Simulation summary

With LDA, we obtain for Be-doped rock-salt MgO (4 Be replacing Mg in 16 formula units) (lowest arrangement found, stress-free, space group Pmn21, pseudocubic axes a ≤ b ≤ c, single domain at 0 K and fixed strain) (remark: the same calculation in r2SCAN+rVV10 missed its lab check; r2SCAN+rVV10 misses the rise in permittivity seen in real (Be,Mg)O films) a lowest principal static permittivity of 8.04, a middle principal static permittivity of 8.62 and a highest principal static permittivity of 8.96.
With LDA, we obtain for Ruddlesden-Popper Ba3Zr2O7 ((001) film at +2% biaxial strain, space group Cmcm, the ideal Ruddlesden-Popper cell's axes a ≤ b, single domain at 0 K and fixed strain) (remark: not checked against measurements; its symmetry isn't settled) a lowest principal static permittivity of 21.5, a middle principal static permittivity of 56.4 and a highest principal static permittivity of 178.
With PBEsol, we obtain for the 8-formula-unit CaTiO3 perovskite supercell with 6 Y substituted for Ca and 6 Al for Ti (one quasi-random cell, stress-free, space group Pm, pseudocubic axes a ≤ b ≤ c, single domain at 0 K and fixed strain) (remark: the same calculation in r2SCAN+rVV10 missed its lab check; the perovskite cell's tilts and polarity may come from its cation order; r2SCAN+rVV10 overestimates undoped CaTiO3's permittivity) a lowest principal static permittivity of 19.7, a middle principal static permittivity of 22.2 and a highest principal static permittivity of 25.5.
With PBEsol, we obtain for rutile-structured TiO2 with 1 boron substituted for titanium and 1 interstitially incorporated hydrogen per 8 formula units (minimum-energy configuration among those tried, relaxed to σ = 0, SG P1, ideal rutile axes a ≤ b, one domain, 0 K, constant strain) (remark: the same calculation in r2SCAN+rVV10 missed its lab check; the cell is polar, so this may be a frozen ferroelectric's response; undoped rutile TiO2 comes out much too soft) a lowest principal static permittivity of 65.1, a middle principal static permittivity of 69.7 and a highest principal static permittivity of 118.
With LDA, we obtain for the perovskite phase of KNbO3 ((001) epilayer, biaxial strain -1%, SG P4mm, pseudocubic a ≤ b, single domain, T = 0 K, const. strain) (remark: the same calculation in r2SCAN+rVV10 missed its lab check; functionals give different space groups; the cell is polar, so this may be a frozen ferroelectric's response) a lowest principal static permittivity of 26.1, a middle principal static permittivity of 1340 and a highest principal static permittivity of 1340.
With LDA, we obtain for a rutile cell of 8 TiO2 formula units in which silicon replaces 1 of the titanium atoms (single-domain (110) film, -2% epitaxial strain, C2/m phase, parent rutile axes a ≤ b, T = 0 K, fixed strain) (remark: the same calculation in r2SCAN+rVV10 missed its lab check; for one orientation of the dopants; undoped rutile TiO2 comes out much too soft) a lowest principal static permittivity of 39.2, a middle principal static permittivity of 56.0 and a highest principal static permittivity of 59.4.
With LDA, we obtain for Ti-site-substituted SrTiO3 in the perovskite structure (1 C per 4 f.u.) (stress-free, space group P1, pseudocubic axes a ≤ b ≤ c, single domain at 0 K and fixed strain) (remark: the same calculation in r2SCAN+rVV10 missed its lab check; the cell is polar, so this may be a frozen ferroelectric's response; omits the quantum motion that keeps real SrTiO3 non-polar) a lowest principal static permittivity of 29.4, a middle principal static permittivity of 46.9 and a highest principal static permittivity of 58.6.
With PBEsol, we obtain for Mg-doped, O-deficient anatase TiO2 (2 Mg_Ti + 2 V_O in 8 f.u.) (minimum-energy configuration among those examined, no residual stress, sp. gr. P21, anatase parent-cell axes (a ≤ b), monodomain at constant strain and 0 K) (remark: the same calculation in r2SCAN+rVV10 missed its lab check; the anatase cell is probably only metastable; the anatase cell is partly reconstructed) a lowest principal static permittivity of 15.8, a middle principal static permittivity of 19.7 and a highest principal static permittivity of 23.3.